121Sb Mössbauer spectroscopy of ScSbTe (I4/mmm, no. 139) was studied in r2SCAN+rVV10, where its isomer shift (IS) at the Sb site relative to InSb equals -1.29 mm/s, its Sb Mössbauer quadrupole coupling constant e²qQ equals 14.37 mm/s, its zz component of the Sb electric-field-gradient tensor in its principal axis system equals -32.8 ×10²¹ V/m² and its (Vxx − Vyy)/Vzz at the Sb site equals 0.08. The 121Sb Mössbauer spectrum of Y3Bi2Sb (P-3m1) was studied in r2SCAN+rVV10, where its isomer shift (IS) at the Sb site relative to InSb equals 1.51 mm/s, its Sb Mössbauer quadrupole coupling constant e²qQ equals 0.23 mm/s, its zz component of the Sb electric-field-gradient tensor in its principal axis system equals -0.53 ×10²¹ V/m² and its (Vxx − Vyy)/Vzz at the Sb site equals 0.00. 121Sb Mössbauer spectroscopy of TiZr3Sb2 (Immm, no. 71) was studied in DFT (r2SCAN), where its isomer shift (IS) at the Sb site relative to InSb equals 2.42 mm/s, its Sb Mössbauer quadrupole coupling constant e²qQ equals -0.36 mm/s, its zz component of the Sb electric-field-gradient tensor in its principal axis system equals 0.81 ×10²¹ V/m² and its (Vxx − Vyy)/Vzz at the Sb site equals 0.27. 121Sb Mössbauer spectroscopy of MnVSb (F-43m, no. 216) was studied in DFT (r2SCAN), where its isomer shift (IS) at the Sb site relative to InSb equals 2.48 mm/s and its Sb Mössbauer quadrupole coupling constant e²qQ equals 0.00 mm/s. The 121Sb Mössbauer spectrum of Lu6FeSb2 (P-62m) was studied in DFT (r2SCAN), where its isomer shift (IS) at the Sb site relative to InSb equals 1.85 mm/s, its Sb Mössbauer quadrupole coupling constant e²qQ equals 0.90 mm/s, its zz component of the Sb electric-field-gradient tensor in its principal axis system equals -2.05 ×10²¹ V/m² and its (Vxx − Vyy)/Vzz at the Sb site equals 0.00. The 121Sb Mössbauer spectrum of Sn4SbTe3 (I4/mmm) was studied in r2SCAN+rVV10, where its isomer shift (IS) at the Sb site relative to InSb equals -0.93 mm/s, its Sb Mössbauer quadrupole coupling constant e²qQ equals 3.61 mm/s, its zz component of the Sb electric-field-gradient tensor in its principal axis system equals -8.23 ×10²¹ V/m² and its (Vxx − Vyy)/Vzz at the Sb site equals 0.00. Within r2SCAN+rVV10, the 121Sb Mössbauer spectrum of Ba6Sb2PCl3 (C2/m) is found to have an isomer shift (IS) at the Sb site relative to InSb of 1.17 mm/s, a Sb Mössbauer quadrupole coupling constant e²qQ of -2.84 mm/s, a zz component of the Sb electric-field-gradient tensor in its principal axis system of 6.48 ×10²¹ V/m² and a (Vxx − Vyy)/Vzz at the Sb site of 0.03. Within DFT (r2SCAN), 121Sb Mössbauer spectroscopy of Pd6Ba2SbP (R-3m, no. 166) is found to have an isomer shift (IS) at the Sb site relative to InSb of 2.78 mm/s, a Sb Mössbauer quadrupole coupling constant e²qQ of 2.97 mm/s, a zz component of the Sb electric-field-gradient tensor in its principal axis system of -6.78 ×10²¹ V/m² and a (Vxx − Vyy)/Vzz at the Sb site of 0.00. Within r2SCAN+rVV10, 121Sb Mössbauer spectroscopy of La6SbAs3S2 (C2/m, no. 12) is found to have an isomer shift (IS) at the Sb site relative to InSb of 0.98 mm/s, a Sb Mössbauer quadrupole coupling constant e²qQ of -0.80 mm/s, a zz component of the Sb electric-field-gradient tensor in its principal axis system of 1.82 ×10²¹ V/m² and a (Vxx − Vyy)/Vzz at the Sb site of 0.70. 121Sb Mössbauer spectroscopy of Sb2TeSe2 (R-3m, no. 166) was studied in r2SCAN+rVV10, where its isomer shift (IS) at the Sb site relative to InSb equals -6.76 mm/s, its Sb Mössbauer quadrupole coupling constant e²qQ equals 0.00 mm/s, its zz component of the Sb electric-field-gradient tensor in its principal axis system equals -0.008 ×10²¹ V/m² and its (Vxx − Vyy)/Vzz at the Sb site equals 0.00. Within r2SCAN+rVV10, 121Sb Mössbauer spectroscopy of SnAg2SbSe4 (I4/mmm, no. 139) is found to have an isomer shift (IS) at the Sb site relative to InSb of -5.58 mm/s, a Sb Mössbauer quadrupole coupling constant e²qQ of 1.09 mm/s, a zz component of the Sb electric-field-gradient tensor in its principal axis system of -2.48 ×10²¹ V/m² and a (Vxx − Vyy)/Vzz at the Sb site of 0.00. 121Sb Mössbauer spectroscopy of GaAu5Sb (P4/mmm, no. 123) was studied in DFT (r2SCAN), where its isomer shift (IS) at the Sb site relative to InSb equals -2.56 mm/s, its Sb Mössbauer quadrupole coupling constant e²qQ equals -4.70 mm/s, its zz component of the Sb electric-field-gradient tensor in its principal axis system equals 10.7 ×10²¹ V/m² and its (Vxx − Vyy)/Vzz at the Sb site equals 0.00. 121Sb Mössbauer spectroscopy of Ac3Na4SbS8 (R-3m, no. 166) was studied in r2SCAN+rVV10, where its isomer shift (IS) at the Sb site relative to InSb equals -8.70 mm/s, its Sb Mössbauer quadrupole coupling constant e²qQ equals 0.68 mm/s, its zz component of the Sb electric-field-gradient tensor in its principal axis system equals -1.55 ×10²¹ V/m² and its (Vxx − Vyy)/Vzz at the Sb site equals 0.00. The 121Sb Mössbauer spectrum of Ag2V3SbS6 (Amm2) was studied in DFT (r2SCAN), where its isomer shift (IS) at the Sb site relative to InSb equals -2.57 mm/s, its Sb Mössbauer quadrupole coupling constant e²qQ equals -20.52 mm/s, its zz component of the Sb electric-field-gradient tensor in its principal axis system equals 46.8 ×10²¹ V/m² and its (Vxx − Vyy)/Vzz at the Sb site equals 0.01. 121Sb Mössbauer spectroscopy of BiBa3Sb (P2_1/c, no. 14) was studied in r2SCAN+rVV10, where its isomer shift (IS) at the Sb site relative to InSb equals 0.98 mm/s, its Sb Mössbauer quadrupole coupling constant e²qQ equals -3.08 mm/s, its zz component of the Sb electric-field-gradient tensor in its principal axis system equals 7.03 ×10²¹ V/m² and its (Vxx − Vyy)/Vzz at the Sb site equals 0.36. 121Sb Mössbauer spectroscopy of VCaSb2O8 (Cmmm, no. 65) was studied in DFT (r2SCAN), where its isomer shift (IS) at the Sb site relative to InSb equals 7.94 mm/s, its Sb Mössbauer quadrupole coupling constant e²qQ equals -4.66 mm/s, its zz component of the Sb electric-field-gradient tensor in its principal axis system equals 10.6 ×10²¹ V/m² and its (Vxx − Vyy)/Vzz at the Sb site equals 0.54.